{"compound": "rocksalt magnesia", "system": "point defect N_O, charge +2, spin 1/2, about C2v symmetry, nucleus: Mg with 6 O at 2.04 to 2.29 Å, 3.06 Å from the atom with the most spin, mean of 2 alike", "method": "r2SCAN on HSE06 geometries", "remark": "this charge is never the stable one; the isotropic part lacks core polarization", "²⁵Mg Fermi contact term a_iso [MHz]": -1.67, "anisotropic ²⁵Mg hyperfine coupling constant b (A∥ = a + 2b) [MHz]": -0.34}
{"compound": "gaseous InBr3(OH2)", "method": "PBE0-D3(BJ)", "smallest In-Br interatomic distance, central atom to ligand [Å]": 2.446, "largest In-Br separation between central In and a ligand Br [Å]": 2.469, "d_In-O (central atom-ligand bond) [Å]": 2.314, "q(In) of the central atom, IAO [e]": 0.82, "net Bader charge on the In center [e]": 1.51}
{"compound": "H2S adsorbed on bare anatase TiO2(001)", "system": "coverage 0.78 per nm², intact", "method": "rev-vdW-DF2//r2SCAN+rVV10", "remark": "not checked against measurements; the real surface's reconstruction is left out; at best metastable, as a reacted form is lower in r2SCAN+rVV10; a bond of the surface opens", "adsorption energy, defined as E(adsorbate/surface) − E(surface) − E(free adsorbate) [eV]": -0.76}
{"compound": "bare Mo(110)", "system": "Si atom (in C5H15N2Si; bonded to 2 N and C, and to 2 Mo of the surface) of reacted SiMe2(NMe2)2 (split into C5H15N2Si (on Mo) and CH3 (on Mo)), coverage 0.89 per nm²", "method": "r2SCAN ΔSCF on r2SCAN+rVV10 geometries", "remark": "its lab check passed, but had no case like this; other products may be lower", "EB(Si 2p3/2) (EF = 0, calibrated to one experimental line) [eV]": 100.31}
{"compound": "Si(111) with one H on each top Si atom", "system": "etch step I(g) → I (on the site's own Ge), with the surface's Ge-I parted (the first reaction of I• near the Ge-Si back bond of (*Si)GeI3), surface area of 1.15 nm² per cell", "method": "r2SCAN+rVV10", "remark": "not checked against measurements; without the halogen atom's spin-orbit coupling", "ΔE_ads before reaction (negative if bound) [eV]": -0.54, "energy of the product relative to the separated reactants [eV]": -0.56}
{"compound": "process H₃PO₄ + SiH₂(OH)(SiH₃) → H₂O + P(O)(OH)₂(OSiH₂SiH₃) in the aqueous phase", "system": "1 M in pure H2O, no dissociation, no explicit solvent waters", "method": "LC-ωPBE-D3(BJ)/SMD//B3LYP-D4", "remark": "checked against only a few measurements", "ΔrG(25 °C) [kJ/mol]": -0.7}
{"compound": "amorphous SiO2 with 4.1 OH per nm²", "system": "reaction [C5H13O2Si]* + Mo(cht)(CO)3 → [C5H13O2Si]Mo(cht)(CO)2* + CO (Mo(cht)(CO)3 = tricarbonyl(cycloheptatriene)molybdenum) at a full inhibitor layer of trimethoxy(propyl)silane (bound by Si(nPr)(OMe)3 + H* → SiC5H13O2* + CH4O; 2.8 per nm²), 1.45 nm² cell, gas at 10 Pa", "method": "transition-state theory on rev-vdW-DF2//r2SCAN+rVV10", "remark": "not checked against measurements; an unconfirmed saddle; one patch of a glass that a learned potential made; the slab has a lower form; with estimated vibrations", "log10 of the site-normalized net reaction rate in s⁻¹ at 150 °C, with competing channels neglected": -18.7, "log10 of the site-normalized net reaction rate in s⁻¹ at 250 °C, with competing channels neglected": -15.4, "log10 of the site-normalized net reaction rate in s⁻¹ at 350 °C, with competing channels neglected": -13.1}
{"compound": "Pca2_1 ZrO₂ (011) slab in vacuum (8 cation layers)", "system": "c as the polar axis, O exchanged for F on the negative surface and F⁻ adsorbed on the positive surface, 3 of each per 1×2 cell of area 76 Å²", "method": "r2SCAN+rVV10", "remark": "not checked against measurements; it may have no barrier to the lower form; only metastable", "cation interlayer relaxation Δd_7,8 vs. bulk (counted from the P+ surface) [%]": -5.9}
{"compound": "amorphous HfO₂ film surface with an areal OH density of 6.7/nm²", "system": "reaction O-H* + Hf(MeCp)2Me(OMe) → O-Hf(MeCp)2(OMe)* + CH4 (Hf(MeCp)2Me(OMe) = methoxo(methyl)bis(methylcyclopentadienyl)hafnium) at a full inhibitor layer of trimethoxy(propyl)silane (bound by Si(nPr)(OMe)3 + H* → SiC5H13O2* + CH4O; 2.5 per nm²), less one molecule per cell,, supercell area 1.19 nm², p_gas = 10 Pa", "method": "transition-state theory on optB88-vdW//r2SCAN+rVV10", "remark": "not checked against measurements; a spectator ligand has slipped on or left its metal; one patch of a glass that a learned potential made; with estimated vibrations", "log10 of the site-normalized net reaction rate in s⁻¹ at 150 °C, with competing channels neglected": -11.9, "log10 of the site-normalized net reaction rate in s⁻¹ at 250 °C, with competing channels neglected": -10.1, "log10 of the site-normalized net reaction rate in s⁻¹ at 350 °C, with competing channels neglected": -9.2}
{"compound": "polar orthorhombic (Pca21) Hf0.5Zr0.5O2 with Ge on 6.25% of the cation sites and Ti on 6.25% of the cation sites", "system": "stress-free, one quasi-random Hf14Zr14Ge2Ti2O64 cell", "method": "DFT (PBEsol)", "remark": "not checked against measurements", "one third of the trace of the optical dielectric tensor": 5.42}
{"compound": "bond scission in a free SiCl₂(SH) molecule to form SiCl₂ and SH", "method": "r2SCAN-D4//ωB97X-D3(BJ)", "remark": "not checked against measurements", "BDE at 0 K [eV]": 2.27}
{"compound": "the reaction CH3Cl* → CH3* + Cl* on N-terminated ε-TaN(10-11)", "method": "optB88-vdW//rev-vdW-DF2", "remark": "the same calculation in rev-vdW-DF2 missed its lab check", "activation energy (Ea) relative to the adsorbed reactant state [eV]": 0.19, "ETS relative to the gas-phase reactant [eV]": -1.00}
{"compound": "carbon–sulfur neutral-atom pair in isolation", "system": "b = 0 trajectory on the lowest electronic state found, as a function of relative translational energy", "method": "scalar-relativistic Hartree-Fock", "remark": "not checked against measurements", "internuclear separation at closest approach for E = 1000 eV [Å]": 0.3029}
{"compound": "gaseous W(CO)2(NO)", "system": "name: dicarbonyl(nitrosyl)tungsten", "method": "B2GP-PLYP-D3(BJ)//ωB97X-D3(BJ)", "remark": "not checked against measurements; a ground state's spin is unsure; spin-contaminated", "vertical detachment energy (VDE) of the anion [eV]": 2.41}
{"compound": "Al(Me-amd) adsorbed on Al-terminated θ-CuAl2(001) precovered with 8.2 N per nm²", "system": "1.46 nm² cell, Me-amd: N,N'-dimethylacetamidinate", "method": "RPBE//rev-vdW-DF2", "remark": "the same calculation in rev-vdW-DF2 missed its lab check on clean surfaces; the surface itself rearranges; the search may have missed a lower arrangement of the layer; may include a further rebuilding of the surface; it binds differently on the clean surface", "weakening of adsorption relative to the clean surface (positive if weaker) [eV]": -0.84}
{"compound": "amorphous In-Ga-Zn oxide (In:Ga:Zn = 2:1:3)", "system": "H atom (neighbours Zn at 1.71 Å (which has 3 O), Zn at 1.78 Å (4 O), Zn at 2.05 Å (4 O); nearest O at 2.52 and 2.60 Å) at interstitial H (charge 0; as H on metal; nearest metals Zn at 1.7 Å, Zn at 1.8 Å, Zn at 2.1 Å, Zn at 3.5 Å and Ga at 3.5 Å)", "method": "r2SCAN meta-GGA", "remark": "a learned potential made the glass; the structure isn't a minimum in HSE06; this form is never the stable one in HSE06", "atomic s spin population ρs in the PAW sphere [electrons]": 0.106}
{"compound": "trisilylamine adsorbed on bare W(110)", "system": "coverage 0.88 per nm², reacted: split into Si3NH8 (on W) and H (on W), 1 Si-H bond opened", "method": "r2SCAN+rVV10", "remark": "this method missed its lab check; other products may be lower", "reactive adsorption energy from the gas (negative if exothermic) [eV]": -7.31}
{"compound": "w-aluminium nitride", "system": "point defect As_N, q = +2, 2 unpaired e⁻, directional avg., excl. free-carrier scattering", "method": "HSE06 (partly with r2SCAN force constants) + T-matrix and Boltzmann transport", "remark": "the same calculation in r2SCAN missed its lab check on dopants that give free carriers; the defect's scattering is probably a little low; leaves out scattering by the defect's spin or reorientation; rough, as its electronic state depends on the k-points", "defect density required to reduce the lattice thermal conductivity by 10% at 300 K [cm^-3]": 1.1e+18, "defect density required to reduce the lattice thermal conductivity by 50% at 300 K [cm^-3]": 2.1e+19}
{"compound": "[Cr(HO₂)₃(H₂O)₃] in aqueous solution", "system": "octahedral, quartet, ligand bound by 3 O, protonated at O ×3; ligand, in any protonation state: peroxide", "method": "ωB97M-V/SMD//B3LYP-D4 with 12 explicit outer waters", "summed IAO partial charge of the outer waters [e]": 0.16}
{"compound": "single N-for-O substitution in an amorphous InGaZnO₄ model obtained by cooling at 3 K ps⁻¹", "system": "mean of the values at the individual sites", "method": "r2SCAN meta-GGA", "remark": "a learned potential made the glass; not checked against measurements, and a related check on crystals missed", "O vacancy filling energy relative to ½N₂ (q = 0 empty, q = -1 filled, EF at the CBM, negative if exothermic) [eV]": 0.16, "O vacancy filling energy relative to ½N₂ (q = +2 empty, q = -1 filled, EF at the CBM, negative if exothermic) [eV]": 0.26}
{"compound": "wurtzite AlN with Zn on 8.33% of the cation sites and Si on 8.33% of the cation sites", "system": "(0001) film at +1% biaxial strain, one quasi-random Al40Zn4Si4N48 cell, single domain", "method": "DFT (PBEsol)", "remark": "the same calculation in r2SCAN+rVV10 missed its lab check", "d33,f (clamped film, out-of-plane) [pm/V]": 5.18}
{"compound": "gas-phase dissociative electron attachment e⁻ + Ir(MeCp)(C4H6) → Ir(C4H6)⁻ + MeCp", "system": "ligand: butadiene", "method": "r2SCAN-D4//ωB97X-D3(BJ)", "remark": "not checked against measurements", "thermodynamic threshold energy at 0 K [eV]": 4.12}
{"compound": "amorphous Si3N4 with 4.3 NH2 and 4.3 NH per nm²", "system": "reaction N-H* + Ru(EtCp)2 → N-Ru(EtCp)* + EtCpH (Ru(EtCp)2 = bis(ethylcyclopentadienyl)ruthenium) at a full inhibitor layer of acetylacetone (enol) (bound by Hacac + NH2* → C5H7O2* + NH3; 3.4 per nm²), 1.16 nm² cell, gas at 10 Pa", "method": "transition-state theory on optB88-vdW//r2SCAN+rVV10", "remark": "not checked against measurements; from a constrained structure, not a true saddle; its edge-sharing tetrahedra may be unusually reactive; one patch of a glass that a learned potential made; the slab has a lower form; with estimated vibrations", "Arrhenius Ea of the reaction from the adsorbed state at 250 °C [eV]": 6.25, "lg(k/s⁻¹) for the reaction starting from the adsorbed state, 250 °C": -47.2, "log10 of the reactive uptake coefficient at 250 °C": -57.4}
{"compound": "the reaction CHCH2OH* + O* → CCH2OH* + OH* on Ru(0001)", "method": "rev-vdW-DF2", "remark": "not checked against measurements", "reaction energy with each species adsorbed separately [eV]": 0.25}